Computed values

WC run on MoPt₂, (001) surface slab, about 12 Å thick, with Au for the outermost Pt finished: near-Fermi-level density of states (DOS, window half-width ≈ 0.2 eV) = 0.751 states/eV per atom
HISS run on tetragonal Cu₄Pt₃(100) surface [I4/mmm], 6.8 Å film finished: near-Fermi-level density of states (DOS, window half-width ≈ 0.2 eV) = 0.296 states/eV per atom
DFT (PBEsol) run on La2O [P4/mmm] finished: near-Fermi-level density of states (DOS, window half-width ≈ 0.2 eV) = 0.945 states/eV per atom, average Fermi velocity = 4.248 10⁵ m/s
HSE06 hybrid DFT run on tetragonal FePt₄(110) surface [I4/m], 4.3 Å film finished: near-Fermi-level density of states (DOS, window half-width ≈ 0.2 eV) = 0.626 states/eV per atom, spin polarisation of the electronic states near the Fermi level = -47.84 %, largest atomic spin magnetic moment = 3.655 μB
HISS run on SrCa2In2Ge [Cmcm], (010) surface, 17.5 Å film finished: near-Fermi-level density of states (DOS, window half-width ≈ 0.2 eV) = 0.293 states/eV per atom
LDA (VWN) run on D022 VPt3 [I4/mmm] finished: near-Fermi-level density of states (DOS, window half-width ≈ 0.2 eV) = 1.004 states/eV per atom, average Fermi velocity = 2.921 10⁵ m/s, largest atomic spin magnetic moment = 0.000 μB; vs observed: VPt3 (phase not stated): ordered moment 1 μB (for V, 1.7 K, atomically ordered)
DFT (PBEsol) run on tetragonal CdSe₄Sn₃ [P4/mmm] finished: near-Fermi-level density of states (DOS, window half-width ≈ 0.2 eV) = 0.122 states/eV per atom, modulus of rigidity (Hill average) = 27.54 GPa, modulus of elasticity (Hill average) = 71.26 GPa, single-crystal elastic constant C11 = 91.53 GPa, single-crystal elastic constant C12 = 56.95 GPa, single-crystal elastic constant C13 = 20.73 GPa
HSEsol run on tetragonal Pt₄Si(100) surface [P4/nmm], 5.9 Å film (remark: doubtful) finished: near-Fermi-level density of states (DOS, window half-width ≈ 0.2 eV) = 0.574 states/eV per atom
DFT (PBEsol) run on hexagonal Ca₅Pb₃Zn(11-20) surface [P6₃/mcm], 9.4 Å film finished: near-Fermi-level density of states (DOS, window half-width ≈ 0.2 eV) = 0.753 states/eV per atom
vdW-DF2 run on Ca3Mg2In2, (001) film, about 10 Å thick (on the ordered crystal's own axes), with Ba for the outermost Ca finished: near-Fermi-level density of states (DOS, window half-width ≈ 0.2 eV) = 0.757 states/eV per atom
mTASK run on hexagonal AuBaO₂ [P6₃/mmc] (remark: doubtful: a missing or small moment may come from starting with too little spin, or none) finished: near-Fermi-level density of states (DOS, window half-width ≈ 0.2 eV) = 1.621 states/eV per atom
r2SCAN meta-GGA run on trigonal CoCuPdSn(11-20) surface [P3m1], 3.9 Å film finished: near-Fermi-level density of states (DOS, window half-width ≈ 0.2 eV) = 0.404 states/eV per atom, spin polarisation of the electronic states near the Fermi level = 1.20 %, largest atomic spin magnetic moment = 1.984 μB
r2SCAN meta-GGA run on Cu8Si [I4/mmm], (100) surface, 15.0 Å film finished: near-Fermi-level density of states (DOS, window half-width ≈ 0.2 eV) = 0.289 states/eV per atom
WC run on orthorhombic AlSe₂Y₄(110) surface [Cmcm], 7.6 Å film finished: near-Fermi-level density of states (DOS, window half-width ≈ 0.2 eV) = 0.799 states/eV per atom
r²SCAN+SOC run on BaCu [R-3m], (11-20) surface, 8.7 Å film finished: near-Fermi-level density of states (DOS, window half-width ≈ 0.2 eV) = 0.679 states/eV per atom
DFT (PBEsol) run on orthorhombic Ag₂CaMg₅(010) surface [Immm], 13.0 Å film finished: near-Fermi-level density of states (DOS, window half-width ≈ 0.2 eV) = 0.551 states/eV per atom
r²SCAN+SOC run on LaPt4CuGa2 [R-3m], (11-20) surface, 4.2 Å film (remark: doubtful) finished: near-Fermi-level density of states (DOS, window half-width ≈ 0.2 eV) = 0.503 states/eV per atom
MS-B86bl run on Au3Al2 [Pnma], (100) surface, 17.9 Å film finished: near-Fermi-level density of states (DOS, window half-width ≈ 0.2 eV) = 0.318 states/eV per atom
rVV10 run on monoclinic HfNb₂S₈Ta [C2/m], two-dimensional structure, 1 layer finished: near-Fermi-level density of states (DOS, window half-width ≈ 0.2 eV) = 0.394 states/eV per atom
DFT (PBEsol) run on tetragonal Pd₈Sn [I4/mmm] finished: near-Fermi-level density of states (DOS, window half-width ≈ 0.2 eV) = 1.052 states/eV per atom, modulus of rigidity (Hill average) = 52.46 GPa, modulus of elasticity (Hill average) = 144.4 GPa, single-crystal elastic constant C11 = 292.8 GPa, single-crystal elastic constant C12 = 118.9 GPa, single-crystal elastic constant C13 = 173.7 GPa
DFT (PBEsol) run on rhombohedral Ag₂Ca₂Ge₂La(11-20) surface [R-3m], 11.4 Å film finished: near-Fermi-level density of states (DOS, window half-width ≈ 0.2 eV) = 0.497 states/eV per atom
DFT-LDA run on Ag3Cu2 [R-3m], (11-20) surface, 11.1 Å film finished: near-Fermi-level density of states (DOS, window half-width ≈ 0.2 eV) = 0.331 states/eV per atom
r2SCAN meta-GGA run on NSb₂Sr₄, (100) surface slab, about 10 Å thick (on the ordered crystal's own axes), with Bi for the outermost Sb finished: near-Fermi-level density of states (DOS, window half-width ≈ 0.2 eV) = 0.999 states/eV per atom
DFT (PBEsol) run on YRuSn2 [Cmcm], (001) surface, 14.7 Å film finished: near-Fermi-level density of states (DOS, window half-width ≈ 0.2 eV) = 0.567 states/eV per atom
DFT (PBEsol) run on bct Sn(101) surface [I4/mmm], 7.7 Å film (remark: doubtful) finished: near-Fermi-level density of states (DOS, window half-width ≈ 0.2 eV) = 0.582 states/eV per atom
DFT (PBEsol) run on CoNi3 [R-3m], (11-20) surface, 6.1 Å film finished: near-Fermi-level density of states (DOS, window half-width ≈ 0.2 eV) = 1.448 states/eV per atom, spin polarisation of the electronic states near the Fermi level = -75.40 %, largest atomic spin magnetic moment = 1.930 μB
r2SCAN meta-GGA run on Ni2Si [Fm-3m] finished: near-Fermi-level density of states (DOS, window half-width ≈ 0.2 eV) = 0.669 states/eV per atom, average Fermi velocity = 4.425 10⁵ m/s
WC run on ZrZn3 [P63/mmc], (0001) surface, 4.3 Å film (remark: doubtful) finished: near-Fermi-level density of states (DOS, window half-width ≈ 0.2 eV) = 0.844 states/eV per atom
DFT (PBEsol) run on tetragonal Co₅MnTi₄(110) surface [P4/mmm], 8.3 Å film finished: near-Fermi-level density of states (DOS, window half-width ≈ 0.2 eV) = 0.705 states/eV per atom, spin polarisation of the electronic states near the Fermi level = 8.67 %, largest atomic spin magnetic moment = 3.372 μB
r2SCAN meta-GGA run on rhombohedral Ca₄Mg₃(10-10) surface [R-3], 8.6 Å film finished: near-Fermi-level density of states (DOS, window half-width ≈ 0.2 eV) = 0.897 states/eV per atom
r2SCAN meta-GGA run on orthorhombic AsMgPd₂(001) surface [Pnma], 11.2 Å film finished: near-Fermi-level density of states (DOS, window half-width ≈ 0.2 eV) = 0.446 states/eV per atom
HSEsol run on orthorhombic Rh₃Sb₄Sr₂ [Fmmm] finished: near-Fermi-level density of states (DOS, window half-width ≈ 0.2 eV) = 0.503 states/eV per atom